## Hf3ZrC2Te2 in P3m1, neutral N interstitial, 32-atom cell
r²SCAN results
average DOS within approximately ±0.4 eV of the Fermi level: 0.246 states/eV per atom

## Y4Se3O2 in C2/m, point defect S_{Se} (6-fold site), 1 in 9
r²SCAN results
average DOS within approximately ±0.4 eV of the Fermi level: 0.306 states/eV per atom

## Cu3BiS4 in Pmn21
r²SCAN results
average DOS within approximately ±0.4 eV of the Fermi level: 0.640 states/eV per atom

## MgLaPtIn3 in Pmma
PBEsol+SOC results
average DOS within approximately ±0.4 eV of the Fermi level: 0.374 states/eV per atom

## YNiAl5 in P4/mmm, point defect Hf_{Y}, 1 in 4
optB88-vdW results
average DOS within approximately ±0.4 eV of the Fermi level: 0.326 states/eV per atom

## PtCu5Zn6 in Immm
HSE06 results
average DOS within approximately ±0.4 eV of the Fermi level: 0.216 states/eV per atom

## Sc3VRu4 in P4/mmm, point defect La_{Sc} (14-fold site), 1 in 12
PBEsol results
average DOS within approximately ±0.4 eV of the Fermi level: 0.594 states/eV per atom

## CsCl-type PdAl, point defect Cd_{Pd}, 1 in 16
HISS results
average DOS within approximately ±0.4 eV of the Fermi level: 0.254 states/eV per atom